Compound  Space group  Theory  ρλ along the c-axis [10⁻¹⁶ Ω m²]  Polycrystalline Poisson's ratio ν (Hill average)  Polycrystalline longitudinal sound velocity [km s⁻¹]  Polycrystalline shear wave velocity [km s⁻¹]  θD^el [K]
CaIrLa  P3m1, No. 156  PBEsol  43.83  0.330  2.586  1.302  137.4